Simulation summary

yttrium gallium sulfide (YGaS₃) (Ama2) | r2SCAN+rVV10 | net moment: 0.00 μB/atom
CuGeSiP3 (Cm) | r2SCAN | elongation of the equilibrium shape: 1.15 | flatness of the equilibrium shape: 1.01 | share of the equilibrium shape on its main form of face: 20 % | mean surface energy of the equilibrium shape: 0.91 J/m² | formation energy of a 5 nm particle: -0.069 eV per atom | sphericity of the equilibrium shape: 0.95
strontium lead copper fluoride (Sr₈PbCu₇F₃₂) (Immm) | r2SCAN+U | energy of formation: -3.10 eV/atom
Ca₁₆Cr₁₅TeO₄₈ (P1̄) | r2SCAN+U | volume: 10.6 Å³/atom
Ba4SrSn5O15 (P4/mmm) | r2SCAN | volume: 14.0 Å³/atom
RbPt4Ga4 (I4/m) | r2SCAN | calculated band gap: 0.00 eV
silver magnesium gallium selenide (AgMgGaSe₃) (I4̄2d) | HSE06 | calculated least direct gap: 2.01 eV
Sr3Ni2Ga3 (Cmcm), (010) surface, no spin | r2SCAN | work function: 2.15 eV
zirconium aluminum silicide (Zr₂AlSi₂) (Immm) | r2SCAN | energy of formation: -0.79 eV/atom
InRe₄C₁₄O₁₄I₃ (C2/c) | r2SCAN+rVV10 | shear modulus: 6 GPa | Young's modulus: 15 GPa
manganese aluminum silicide (MnAlSi) (I4mm) | r2SCAN | calculated band gap: 0.87 eV
magnesium cadmium telluride (MgCd₄Te₅) (I4̄m2) | r2SCAN+rVV10 | net moment: 0.00 μB/atom
scandium tantalum nitride (Sc₄TaN₅) (P6₃/mmc) | r2SCAN | net moment: 0.00 μB/atom
calcium aluminum oxide (Ca₁₁Al₁₄O₃₂) (C2), Ni atom occupying an Al lattice site | r2SCAN, against HSE06's band edges | defect's donor level, below the conduction-band bottom: 4.03 eV | depth of Ni's deepest level: 1.52 eV | defect's acceptor level, above the valence-band top: 3.38 eV
tantalum sulfide (Ta₂S) (Pbcm), interstitial F atom | r2SCAN | binding energy of one added F atom: 1.97 eV | volume that one added F atom takes up: 18.9 Å³ | change of the cell's net moment with one F atom added: 0.00 μB
filled Re3B-type V₃PN | r2SCAN | energy of formation: -1.05 eV/atom